First-principles data

Task: estimate the r2SCAN+rVV10 result for ZrSe2 (zirconium(IV) selenide) (P-3m1) (on the lattice of PtSe2) (remark: doubtful: it relaxed to a cell whose proportions differ from the given one's by over 8%).
Answer: softest optical mode frequency at q = 0 (negative if unstable) 164.9 cm⁻¹

Task: estimate the PET-OMat-S+D3(BJ) (machine-learned potential) result for Zn2SSe (P-4m2) (+1.6% biaxial strain in the (110) plane).
Answer: softest optical mode frequency at q = 0 (negative if unstable) 75.60 cm⁻¹

Q: What does MACE-MPA-0 (machine-learned potential) give for MgZnSe2 (P3m1) (+0.5% uniaxial strain along [1-100])?
A: The softest optical mode frequency at q = 0 (negative if unstable) is 51.70 cm⁻¹.

Task: estimate the PBE result for ZrTiO4 (zirconium titanate) (Cmmm) (-0.75% uniaxial strain along [001]).
Answer: softest optical mode frequency at q = 0 (negative if unstable) -197.3 cm⁻¹

Task: estimate the r²SCAN result for RuSi2 (Fm-3m).
Answer: softest optical mode frequency at q = 0 (negative if unstable) 259.7 cm⁻¹

Task: estimate the PBEsol+D3(BJ) result for cubic gallium monophosphide (+1.5% shear strain between [110] and [001]).
Answer: softest optical mode frequency at q = 0 (negative if unstable) 374.6 cm⁻¹

Task: estimate the MACE-MPA-0 (machine-learned potential) result for a two-dimensional structure of AsSbSeTe2.
Answer: softest optical mode frequency at q = 0 (negative if unstable) 47.93 cm⁻¹

Q: What does PBE give for CaWO4 (calcium wolframate) (I41/a)?
A: The softest optical mode frequency at q = 0 (negative if unstable) is 80.45 cm⁻¹, the average high-frequency dielectric constant is 3.758, the polarization-averaged long-wavelength refractive index is 1.939 and the Δn (ne − no) is 0.017.
In experiments on CaWO4 (I41/a), the electronic permittivity is 3.65 (scheelite, in the basal plane), the refractive index is 1.92 (at 430 nm) and the size of the birefringence is 0.016 (scheelite, single crystal, at 589 nm).